Simulation summary

Q: What does DFT-r2SCAN give for HfGeO4 (hafnium germanate) [Cmmm] (remark: without LO-TO splitting)?
A: The highest Γ-point phonon frequency is 820 1/cm.